Calculated properties

Q: What does RPBE ΔSCF on r²SCAN+rVV10 geometries give for a surface Ti atom (bonded to 5 N, and to O of the adsorbate; 0.1 Å below the adsorbate-free surface's top heavy atom; one of 2 alike) beside the adsorbed product of the step Ru(dmbd)(CO)3 → Ru(dmbd)(CO)2* + CO* (dmbd = 2,3-dimethylbutadiene) on bare TiN (100) substrate (adsorbate coverage of 0.86 per nm²) (remark: its lab check passed, but had no case like this; the product may have lower forms)?
A: The binding energy offset of the titanium 2p3/2 photoemission peak from the substrate's own peak is 0.16 eV.